DFT results

hybrid DFT (HSE06) predicts that a C atom (bonded to 4 Si at 1.86 to 1.95 Å; 3.1 Å from the defect's centre; 3.7 Å into the 4H-SiC from the interface) at a C vacancy (charge +2; 5.6 Å into the 4H-SiC from the interface) in a stack of SiO₂/4H-SiC(11̄00) interface (remark: one small model of the interface) has a ground-state intrinsic atomic orbital (IAO) charge on the carbon atom of -1.04 e.